Calculated properties

Within HSE06 hybrid DFT, C₁₃H₁₆N₄O₂ (P1̄) is found to have a calculated least direct gap of 3.63 eV and a calculated band gap with spin-orbit coupling of 3.61 eV.
Within r2SCAN+rVV10, MgHg₂Cl₆ (P1̄) is found to have a calculated least direct gap of 2.96 eV and a calculated band gap with spin-orbit coupling of 2.93 eV.
Zn₃MnSe₄ (I4̄2m) was studied in GW (G0W0 from r2SCAN), where its calculated least direct gap equals 2.68 eV, its calculated band gap with spin-orbit coupling equals 2.60 eV, its quasiparticle weight at valence top equals 0.76 and its quasiparticle weight at conduction bottom equals 0.80.
Within HSE06 hybrid DFT, K2SrCeF8 (I-4m2) is found to have a calculated least direct gap of 4.77 eV, a calculated band gap with spin-orbit coupling of 4.60 eV and a calculated least direct gap with spin-orbit coupling of 4.62 eV.